Computed values

Within optB88-vdW//r2SCAN+rVV10, the reaction CoCp(CO)2 → Co(CO)2* + C5H5* (CoCp(CO)2 = dicarbonyl(cyclopentadienyl)cobalt) on amorphous Al2O3 film surface with an areal OH density of 7.2/nm² (1.11 nm² cell) (remark: r2SCAN+rVV10 missed its lab check on barriers; a higher saddle may lie on the way; includes a surface proton's move; one patch of a glass that a learned potential made; other bonds change too; the saddle covers only part of the step; the slab has a lower form) is found to have an activation barrier from the adsorbed state of 2.24 eV. Within optB88-vdW//rev-vdW-DF2, HF adsorbed on Pt(111) (remark: the same calculation in rev-vdW-DF2 missed its lab check) is found to have an E_ads (negative if bound) of -0.19 eV. Within HSE06 + one-dimensional multiphonon theory, C on O's site next to interstitial H in alpha-quartz SiO2 (P3221) (net spin 1 μB at charge 0 and 0 μB at charge -1) (remark: depends on where the coupling is taken; such values missed their lab check badly, and real capture can be far faster) is found to have a σn (direct multiphonon, 300 K, q = 0) of 1.5e-19 cm², a σn (direct multiphonon, 150 K, q = 0) of 1e-19 cm², a σn (direct multiphonon, 450 K, q = 0) of 3.2e-19 cm², a direct multiphonon electron capture coefficient at room temperature for the defect in charge state 0 of 2.5e-12 cm³/s and a thermal activation energy of σn near 300 K, electron capture at q = 0 of 0.04 eV. anatase TiO2 with 2 Bi for Ti and 1 O vacancy in 8 formula units (lowest arrangement found, stress-free, space group P-1, the ideal anatase cell's axes a ≤ b) was studied in PBEsol on r2SCAN+rVV10 geometries (remark: not checked against measurements; the anatase cell is probably only metastable), where its average oxygen Born charge along a equals -2.75 e, its average Born effective charge of O along the b axis equals -3.02 e and its mean oxygen Born dynamical charge along c equals -2.81 e.